DFT results

When Au substituting for Co in Sc2Ru3Co [R-3m] (1 in 4) is calculated with PBEsol, the electronic density of states near the Fermi level (within about 0.4 eV) is 0.997 states/eV per atom, the cell spin magnetic moment is 0.000 Bohr magnetons and the largest on-site spin moment is 0.000 Bohr magnetons.

We ran vdW-DF2 on the (101̄0) facet of barium oxide (BaO) [P6₃/mmc] (3.9 Å film) (remark: doubtful: it includes the strain energy of another functional's geometry) and found that its specific surface energy is 0.43 J/m^2.

When GeSe2 [C2/m] is calculated with r2SCAN, the computed largest Eg near the Fermi energy is 1.216 eV and the computed gap between the highest occupied and lowest unoccupied levels is 1.216 eV. Experiment gives GeSe2 (amorphous) an optical gap of 2.2 eV (optical absorption).

When Ag at the Au position in AlAu [Pnma] (25% Ag) is calculated with LDA (remark: doubtful: the cells may differ in a second way, such as a distortion that only some of them made, so their differences needn't come from the stated change), the electronic density of states near the Fermi level (within about 0.4 eV) is 0.229 states/eV per atom.

We ran HSE06 on Mn at the Cd position (site 1 of 2) in ordered Mg₀.₂₅Cd₀.₇₅Te [Pmm2] (1 in 12) and found that its energy of substitution is -0.27 eV.

We ran LDA on AlInMg [I4mm] and found that its electronic density of states near the Fermi level (within about 0.4 eV) is 0.450 states/eV per atom.

We ran HSE12 on a slab model of the (101̄0) surface of Al₃NiTi₂ (about 9 Å thick (on the ordered crystal's own axes), with Si for the outermost Al) and found that its electronic density of states near the Fermi level (within about 0.2 eV) is 0.227 states/eV per atom, its spin polarisation near the Fermi level is -20.19 % and its largest on-site spin moment is 1.078 Bohr magnetons.

When a neutral Hf vacancy in ordered Hf₀.₅Zr₀.₅As₀.₅P₀.₅ [P3̄m1] (32-atom cell, from the pure elements) is calculated with HSE06 (remark: doubtful: it includes the strain energy of another functional's geometry), the E_f is 3.64 eV.

We ran PBEsol on Ni₃Rh(111) surface [Pm3̄m] (4.1 Å film) and found that its specific surface energy is 2.16 J/m^2.

When the (010) surface of In2MnZr2S6 [C2/m] (5.4 Å film) is calculated with HSE06 (remark: not the ground state), the ionization energy is 5.17 eV.

When ordered Sr₀.₂₅Ca₀.₇₅ZrN₂ [C2/m] is calculated with r2SCAN, the Ca–neighbour distance averaged over the 6 closest atoms is 2.450 Å and the Sr–neighbour distance averaged over the 6 closest atoms is 2.431 Å.

We ran HSE12 on a sheet of AsP3 [Pm] (1 layer) (remark: doubtful) and found that its ionization energy is 6.51 eV.